Computed values

Calculations on SmHoBr3 (space group C2/m, no. 12) with r2SCAN+rVV10 shifted to the HSE06 gap yield a long-wavelength refractive index of 2.74, an electronic dielectric constant of 7.51, a n at 589 nm of 2.36, an optical anisotropy Δn in the long-wavelength limit of 0.308, a birefringence value (Δn) at λ = 589 nm of 1.316 and a direct absorption onset at α = 1 μm⁻¹ of 1.31 eV.
Calculations on SrGaOsO5 (space group C2/c, no. 15) with r2SCAN shifted to the HSE06 gap yield a long-wavelength refractive index of 2.31, an electronic dielectric constant of 5.35, a n at 589 nm of 2.62, an optical anisotropy Δn in the long-wavelength limit of 0.505, a birefringence value (Δn) at λ = 589 nm of 0.949 and a direct absorption onset at α = 1 μm⁻¹ of 2.59 eV.